First-principles data

hexagonal Be(0001) on trigonal Te(10-10)
functional: r2SCAN+rVV10
remark: this method failed a lab check: work of separation
work of separation: 0.66 J/m²

Fddd TiGe2(010) on F-43m InAs(111)A
functional: r2SCAN+rVV10
remark: this method failed a lab check: work of separation
work of separation: 1.31 J/m²

cubic Bi4Si3O12(100) on tetragonal SnO(001)
functional: r2SCAN+rVV10
work of separation: 0.23 J/m²
shortest distance across: 2.08 Å
interface dipole: 0.18 eV

monoclinic ZnWO4(010) on tetragonal ZnCN2(110)
functional: r2SCAN+rVV10
work of separation: 0.63 J/m²
shortest distance across: 2.00 Å
interface dipole: -0.80 eV

hexagonal Pr(0001) on hexagonal AlN(10-10)
functional: r2SCAN+rVV10
remark: this method failed a lab check: work of separation
work of separation: 2.38 J/m²

cubic Nb3Te(111) on orthorhombic TiSi(001)
functional: r2SCAN+rVV10
work of separation: 3.61 J/m²
shortest distance across: 2.43 Å
contact potential: -0.32 eV

Pnma TcP3(100) on P63mc ZnO(10-10)
functional: r2SCAN+rVV10
work of separation: 1.52 J/m²
shortest distance across: 1.70 Å
interface dipole: 0.58 eV

orthorhombic BaH2(011) on rhombohedral Ba3As2O8(01-15)
functional: r2SCAN+rVV10
work of separation: 0.86 J/m²
shortest distance across: 2.52 Å
interface dipole: 0.03 eV

I4mm BaSrTi2O6(110) [perovskite (100)] on Fm-3m CaS(100)
functional: r2SCAN+rVV10
work of separation: 1.75 J/m²
shortest distance across: 2.43 Å
interface dipole: 0.07 eV

cubic SrZrO3(110) on rhombohedral KSmS2(10-14)
functional: r2SCAN+rVV10
work of separation: 0.87 J/m²
shortest distance across: 2.26 Å
interface dipole: 0.05 eV

P6/mmm VB2(10-11) on Pmc21 AlInN2(010) [wurtzite (10-10)]
functional: r2SCAN+rVV10
remark: this method failed a lab check: work of separation
work of separation: 2.25 J/m²